DFT results

| Crystal | Space group | Case | Functional | Remark | Effective mass of electrons [mₑ] |
|---|---|---|---|---|---|
| LiAgTlAlS4 | I-4 | - | DFT-HSE06 | - | 0.34 |
| Rb3TcO4 | I-42m | [100] axis strained uniaxially by +2% | DFT-r2SCAN | - | 1.68 |
| KSbI4 | C2/m | - | HSE06+D3(BJ) | doubtful | 0.59 |
| Sr4PBiS | I4mm | - | DFT-PBEsol | - | 0.09 |
| C5H8N4O4 | Cc | under 6 GPa | r²SCAN+D3(BJ) | doubtful: two programs disagree under rVV10 | 3.31 |
| alpha-magnesium sesquicarbide | - | under biaxial strain of +2% in the (001) plane | DFT-PBEsol | - | 0.46 |
| beta-Al2TiO5 | Cmcm | +2% uniaxial strain along [001] | DFT-r2SCAN | - | 2.44 |
| Be2Si2SbAs3 | C2 | - | DFT-PBEsol | doubtful | 0.28 |
| Al2Se3S2 | Cm | - | r²SCAN+D3(BJ) | - | 0.31 |
| strontium metatantalate | P-31m | under biaxial strain of +1.2% in the (10-10) plane | GLLB-SC | doubtful | 1.99 |
| Si2C3 | C2/m | [100] axis strained uniaxially by -1% | DFT-PBEsol | - | 0.59 |
| C16H22N2O4S | P1 | at 4 GPa | HSE06+D3(BJ) | - | 0.72 |
| CsTlMg2Sb2 | P-3m1 | - | DFT-r2SCAN | - | 0.14 |
| BaZnGe2O6 | R-3 | on the lattice of SrZnGe2O6 | WC | - | 0.37 |
| Zn2SnSiO6 | R3 | on the lattice of Zn2SnGeO6 | TASK | - | 0.29 |
| C3H6N10O3 | P1 | at 6 GPa | optB88-vdW | doubtful | 4.67 |
| chloroaniline | P21/m | - | rVV10 | - | 3.72 |
| MgPb2ZnS4 | I-4 | - | DFT-r2SCAN | doubtful: the cell's symmetry or starting geometry may have kept it from a lower structure | 0.49 |
| HfSn2ZrS8 | C2/m | - | DFT-PBEsol | - | 0.28 |
| Cs2KRhF6 | Fm-3m | - | optB88-vdW | - | 2.21 |
| Li4In2Al2Se3S5 | P1 | - | DFT-PBEsol | - | 0.31 |
| LaLuAl2O6 | P4/mmm | - | r²SCAN+rVV10 | - | 0.51 |
| In4Al2P5As | P3m1 | under biaxial strain of -0.8% in the (0001) plane | DFT-HSE06 | - | 0.12 |
| Sr2NiPtO6 | P-3m1 | at the lattice parameters of Ba2NiPtO6 | mBEEF | - | 1.61 |
| carbon disulfide | Pbcn | - | rVV10 | doubtful | 1.23 |
| Cd3Zn2STe4 | Cm | - | DFT-r2SCAN | - | 0.11 |
| Cs3SO4H | P-43m | [111] axis strained uniaxially by +1% | DFT-HSE06 | - | 0.54 |
| thortveitite-type indium disilicate | - | under biaxial strain of -3% in the (010) plane | AK13 | - | 0.48 |
| Sr2AuP | R3m | - | DFT-r2SCAN | - | 0.40 |
| C2I4O2Pt2 | C2/c | under 4 GPa | r²SCAN+D3(BJ) | - | 0.98 |
| Cs3RhH6 | Fm-3m | - | GAM | doubtful | 0.62 |
| Cs2NbO3F | I4mm | - | BLYP | doubtful | 0.45 |